DFT results

* Ir₄SiGe (#31): r2SCAN meta-GGA bulk modulus 286 GPa